First-principles data

Mn2Pd8S (space group P4/mmm)
functional: r²SCAN
local magnetic moment on Mn: 4.20 Bohr magnetons

U₂Am₃O₁₀ (space group C2/m, #12)
functional: r²SCAN+U
local magnetic moment on U: 0.96 Bohr magnetons

RbCuUS₃ (space group Cmcm, #63)
functional: r²SCAN
local magnetic moment on U: 1.91 Bohr magnetons

Rb2HgPaCl6 (space group R3)
functional: r²SCAN+rVV10
local magnetic moment on Pa: 0.93 Bohr magnetons

Rb₂UF₆ (space group Cmcm, #63)
functional: r²SCAN+U
local magnetic moment on U: 1.67 Bohr magnetons

Mn₂FeGeN (space group P4/mmm, #123)
functional: r²SCAN
local magnetic moment on Fe: 2.40 Bohr magnetons
local magnetic moment on N: 0.03 Bohr magnetons

MnSnSb (space group Fddd)
functional: r²SCAN
local magnetic moment on Mn: 3.57 Bohr magnetons
local magnetic moment on Sn: -0.09 Bohr magnetons
local magnetic moment on Sb: -0.13 Bohr magnetons

Ba₂UPuS₆ (space group P2₁/c, #14)
functional: r²SCAN+rVV10
local magnetic moment on U: 1.27 Bohr magnetons
local magnetic moment on Pu: 4.59 Bohr magnetons

Li₂PuCl₈ (space group C2/m, #12)
functional: r²SCAN+rVV10
local magnetic moment on Pu: 3.84 Bohr magnetons

Na₂Cr₂TiTe₆ (space group C2/m, #12)
functional: r²SCAN+rVV10
local magnetic moment on Cr: 3.14 Bohr magnetons
local magnetic moment on Ti: 0.19 Bohr magnetons

RbMnCmWO6 (space group P21)
functional: r²SCAN+U
local magnetic moment on Mn: -4.06 Bohr magnetons
magnetic moment per Cm site: 6.38 Bohr magnetons
local magnetic moment on W: -0.04 Bohr magnetons

Sc₄MgO (space group C2/c, #15)
functional: r²SCAN
local magnetic moment on Mg: 0.07 Bohr magnetons

Sr₄Ce₃PuN₈ (space group R3̄m, #166)
functional: r²SCAN
local magnetic moment on Ce: 0.05 Bohr magnetons
local magnetic moment on Pu: 3.66 Bohr magnetons

Ba₂PuHfO₆ (space group R3̄, #148)
functional: r²SCAN+U
local magnetic moment on Pu: 3.56 Bohr magnetons

Na₃Mn₃FeS₈ (space group R3̄m, #166)
functional: r²SCAN
local magnetic moment on Mn: 3.52 Bohr magnetons
local magnetic moment on Fe: -3.72 Bohr magnetons

Zr₂Ti₂GeSi (space group P4mm, #99)
functional: r²SCAN
local magnetic moment on Ti: 0.68 Bohr magnetons

K₄MnRu₄(CO₃)₈·8H₂O (space group P1̄, #2)
functional: r²SCAN+U+rVV10
local magnetic moment on Mn: 4.27 Bohr magnetons

K2EuMgSb2 (space group Pmc21)
functional: r²SCAN+rVV10
local magnetic moment on Eu: 6.91 Bohr magnetons

Mn₄Co₄GeSi₃ (space group Pm, #6)
functional: r²SCAN
local magnetic moment on Ge: -0.09 Bohr magnetons

TlSrPuCl₆ (space group P3̄1c, #163)
functional: r²SCAN+U
local magnetic moment on Pu: 4.72 Bohr magnetons

Sr₄AgF₁₀ (space group R3̄m, #166)
functional: r²SCAN
local magnetic moment on Ag: 0.61 Bohr magnetons

CoSn2V3(PO4)6 (space group P1)
functional: r²SCAN+U
local magnetic moment on Co: 2.60 Bohr magnetons

PuC₁₀O₂N₂H₁₀Cl₄ (space group P1̄, #2)
functional: r²SCAN+rVV10
local magnetic moment on Pu: 1.62 Bohr magnetons
local magnetic moment on O: -0.10 Bohr magnetons

Rb₂MoF₇ (space group Pmn2₁, #31)
functional: r²SCAN+U
local magnetic moment on Mo: 0.57 Bohr magnetons